DFT results

- ruthenium phosphide RuP₃ in P1̄, N_P defect, 2i site at (0.16, 0.78, 0.34): r2SCAN with HSE06 band edges (0/-) charge transition level above the VBM 1.41 eV, (0/-) charge transition level below the CBM 0.51 eV
- barium lanthanum silver sulfide Ba₂LaAg₅S₆ in C2/m, Y_Ba defect: DD-RSH-CAM (+/-) charge transition level above the VBM 2.42 eV, (+/-) charge transition level below the CBM 0.24 eV